DFT results

MgPdGa$_5$ (P4/mmm); r2SCAN; palladium 4d occupation number per atom: 9.2; centre of gravity of the occupied Pd 4d states with respect to the Fermi energy: -4.24 eV; gallium 4s occupation number per atom: 1.2; centre of gravity of the occupied Ga 4s states with respect to the Fermi energy: -6.25 eV; gallium 4p occupation number per atom: 2.1; centre of gravity of the occupied Ga 4p states with respect to the Fermi energy: -4.03 eV
K$_2$Sn(OH)$_6$ (R$\bar{3}$); r2SCAN; oxygen 2p occupation number per atom: 5.1; occupied O 2p band center relative to the valence band maximum: -1.84 eV; hydrogen 1s occupation number per atom: 0.3; occupied H 1s band center relative to the valence band maximum: -4.73 eV
Ba$_3$Sc$_2$PuO$_9$ (P$\bar{3}$m1); r²SCAN+U; plutonium 5f occupation number per atom: 4.7; occupied Pu 5f band center relative to the valence band maximum: -2.35 eV; oxygen 2p occupation number per atom: 4.9; occupied O 2p band center relative to the valence band maximum: -2.37 eV
Sr$_2$PO$_3$N (Pnma); r2SCAN; phosphorus 3p occupation number per atom: 1.1; occupied P 3p band center relative to the valence band maximum: -5.34 eV; oxygen 2p occupation number per atom: 5.1; occupied O 2p band center relative to the valence band maximum: -3.67 eV; nitrogen 2p occupation number per atom: 4.6; occupied N 2p band center relative to the valence band maximum: -1.31 eV
C12H14Cl2I4N2Pb (P21/c); r²SCAN+rVV10; lead 6p occupation number per atom: 1.6; occupied Pb 6p band center relative to the valence band maximum: -3.22 eV; carbon 2p occupation number per atom: 2.8; occupied C 2p band center relative to the valence band maximum: -5.43 eV; iodine 5p occupation number per atom: 5.5; occupied I 5p band center relative to the valence band maximum: -1.31 eV
Eu2SnO4 (Pbam); r2SCAN; europium 5d occupation number per atom: 0.9; centre of gravity of the occupied Eu 5d states with respect to the Fermi energy: -5.35 eV; europium 4f occupation number per atom: 6.8; centre of gravity of the occupied Eu 4f states with respect to the Fermi energy: -0.24 eV; tin 5s occupation number per atom: 0.7; centre of gravity of the occupied Sn 5s states with respect to the Fermi energy: -9.18 eV
KCuZrF$_7$ (Cmcm); r²SCAN+U; potassium 3p occupation number per atom: 6.0; occupied K 3p band center relative to the valence band maximum: -10.10 eV; copper 3d occupation number per atom: 9.1; occupied Cu 3d band center relative to the valence band maximum: -2.42 eV; zirconium 4d occupation number per atom: 1.5; occupied Zr 4d band center relative to the valence band maximum: -3.82 eV
HgIn$_2$PaI$_6$ (R3); r²SCAN+rVV10; mercury 5d occupation number per atom: 10; occupied Hg 5d band center relative to the valence band maximum: -5.46 eV; indium 5s occupation number per atom: 1.9; occupied In 5s band center relative to the valence band maximum: -3.31 eV; indium 5p occupation number per atom: 1.0; protactinium 6d occupation number per atom: 2.4